Compound & Space group & System & Functional & Result \\
\hline
Hf₃Nb₂Se₈Te₂ & P3m1 & in the Hf₃V₂Se₈Te₂ lattice & PBE+D3(BJ) & average distance from each atom to its closest neighbor 2.659 Å; mean distance between the niobium site and the 6 closest atoms 2.624 Å \\
SrFeO₂ & P4/mmm & in the CaFeO₂ lattice & PBE & average distance from each atom to its closest neighbor 2.073 Å; mean distance between the strontium site and the 8 closest atoms 2.512 Å \\
Ag₃In₂Sn & P4/mmm & ε = +2.25% along [100], all other strain components zero & r²SCAN & average distance from each atom to its closest neighbor 3.067 Å; minimum first-shell coordination distance d_min of Ag 3.056 Å; distance from Ag to its farthest first-shell neighbor 3.185 Å \\
LuHg & Pm3̄m & in the LuAu lattice & PBE & average distance from each atom to its closest neighbor 3.053 Å; mean distance between the mercury site and the 8 closest atoms 3.053 Å \\
CuVOTe & P4/nmm & ε_biax = +1% in the (001) plane, all other strains zero & PBEsol & average distance from each atom to its closest neighbor 2.317 Å; minimum first-shell coordination distance d_min of Te 2.653 Å; distance from Te to its farthest first-shell neighbor 2.653 Å \\
TaMoCo2 & Cmmm & +2.4% shear strain between [001] and [100] & PBEsol & average distance from each atom to its closest neighbor 2.607 Å; minimum first-shell coordination distance d_min of Ta 2.607 Å; distance from Ta to its farthest first-shell neighbor 2.693 Å \\
CuAu-I-type PtMn & - & under +4.5% shear between [100] and [001] & PBE & average distance from each atom to its closest neighbor 2.678 Å; minimum first-shell coordination distance d_min of Mn 2.678 Å; distance from Mn to its farthest first-shell neighbor 2.796 Å \\
Nb₂AsP & Pc & ε = +1.5% along [001], all other strain components zero & PBEsol & average distance from each atom to its closest neighbor 2.558 Å; minimum first-shell coordination distance d_min of P 2.551 Å; distance from P to its farthest first-shell neighbor 2.592 Å \\
Cr₂TiS₄ & C2/m & ε = +2% along [001], all other strain components zero & PBEsol & average distance from each atom to its closest neighbor 2.374 Å; minimum first-shell coordination distance d_min of S 2.332 Å; distance from S to its farthest first-shell neighbor 2.466 Å \\
Nb₂PtNiSi₂ & R3̄m & in the Nb₂CoNiSi₂ lattice & PBEsol & average distance from each atom to its closest neighbor 2.388 Å; mean distance between the platinum site and the 6 closest atoms 2.496 Å \\
ZrSnSe₄ & - & two-dimensional crystal, under an in-plane biaxial strain of +0.8% & LDA & average distance from each atom to its closest neighbor 2.674 Å; thickness d from the bottommost to the topmost atom 3.155 Å; minimum first-shell coordination distance d_min of Sn 2.685 Å; distance from Sn to its farthest first-shell neighbor 2.768 Å \\
LiPtInGa & F4̄3m & in the LiPtAgGa lattice & PBEsol & average distance from each atom to its closest neighbor 2.681 Å; mean distance between the indium site and the 8 closest atoms 2.681 Å \\